We ran RPBE on r2SCAN geometries on solute Ag atoms in tetragonal iridium oxide (IrO2) (space group P42/mnm) (chemical potentials bounded by the elemental phases or spontaneous vacancy formation, competing compounds not considered) (remark: the same calculation in r2SCAN missed its lab check; this route is in doubt) and found that its Ir-rich equilibrium activation enthalpy of diffusion via V_Ir, with its most stable site as the zero of energy is 6.13 eV and its equilibrium activation energy Q for diffusion via Ir vacancies in the O-rich limit, measured from its lowest-energy site is 4.30 eV.